r²SCAN+rVV10 predicts that La4Bi3N2 (C2/m) has a resistivity–mean free path product along the worst axis of 111 ×10⁻¹⁶ Ω m².